MgIn2SiN4 (Pna21) by r²SCAN -> volume 12.9 Å³ per atom
L12 Fe3Ga (Pm-3m), (221) face by r²SCAN -> work function 4.35 eV
Fe2Co4AlGe (P4/mmm) by r²SCAN -> bulk modulus 209 GPa
MgSn2Sb2 (C2) by r2SCAN+rVV10 -> volume 34.4 Å³ per atom
samarium monosulphide (SmS) (Fm-3m), (100) face by r²SCAN -> work function 2.27 eV
In2SnTe (I-42d) by r²SCAN -> magnetic moment 0.00 μB per atom
silver(I) sulfide (Ag2S) (Cmcm), (102) face by r²SCAN -> surface energy 0.30 J/m²
Mo3N20 (I4_1/amd), (301) face by r²SCAN -> surface energy 0.23 J/m²
WNi3P5 (R3m) by r2SCAN+rVV10 -> density 7.03 g/cm³, energy above competing phases 100 meV/atom, cohesive energy 4.93 eV/atom, states at Fermi level 0.41 per eV per atom
Ti5FeSb3 (P6_3/mcm) by r²SCAN -> magnetic moment 0.14 μB per atom
SrRh2Ge4 (Pm) by r²SCAN -> computed band gap 0.00 eV
Co3Ni3C (P-31m) by PBEsol+DMFT at 600 K with a fixed double counting -> magnetic ions' share of the states at the poorer edge of the gap by DMFT, taken as 0 if there is no gap or a wide band sets it 0.00 %